With r2SCAN, we obtain for NaMgF3 (Pnma) an energy above hull of 0.0 meV/atom, a cohesive energy of 4.60 eV/atom and a density of 3.12 g/cm³. In the lab, NaMgF3 (Pnma) shows a density of 3.058 g/cm³ (orthorhombic perovskite, 298 K).